SiH₄ on the 2×1 reconstructed Si(100) surface terminated by one Cl per dimer atom, coverage 0.85 per nm², intact
functional: RPA@PBEsol//r2SCAN+rVV10
remark: not checked against measurements
energy of adsorption, negative when adsorption is favorable: -0.11 eV

H₂S on α-SiO₂(0001) (quartz) with 9.7 F/nm², coverage 0.70 per nm², intact
functional: RPA+rSE@PBEsol//r2SCAN+rVV10
remark: not checked against measurements
energy of adsorption, negative when adsorption is favorable: -0.19 eV